Computed values

| crystal | space group | method | volume [Å³/atom] |
|---|---|---|---|
| intermetallic Ti2Rh | I4/mcm, tetragonal | optB88-vdW | 16.5 |